PBEsol predicts that Sc4Sb3Se (Pm-3m) has a frequency of the lowest Γ-point optical mode (negative values denote imaginary frequencies) of 65.71 1/cm, an electron-phonon coupling strength λ of 0.234 and an electron mean free path at room temperature of 9.639 nm.